DFT results

O-vacancy center near the interface of a nitrided SiO2 gate dielectric on polar-oriented 4H-SiC, depth 3.9 Å in a-SiO2 from interface 1, Si-face 4H-SiC(0001)/nitrided SiO2, site bound to 2 Si | HISS (remark: one site in one model; shallow levels aren't counted) | stable charge with the Fermi level at the VBM of 4H-SiC 2 e | stable charge with the Fermi level at the CBM of 4H-SiC 0.00 e